DFT results

formula & system & functional & remark & smallest bonded Ge–Ge distance [Å] & maximum Ge–Ge bond length [Å] & d(Ge–Si_ads) [Å] \\
\hline
H–Ge(100)(2×1) with one Ge–H bond per dimer atom & surface Ge atom (bonded to 3 Ge, and to Si of the adsorbate; level with the adsorbate-free surface's top heavy atom) beside the adsorbed product of the step Ge-H* + SiCl4 → Ge-SiCl3* + HCl, surface concentration Γ = 0.78 nm⁻² & r2SCAN+rVV10 & the product may have lower forms & 2.45 & 2.50 & 2.37 \\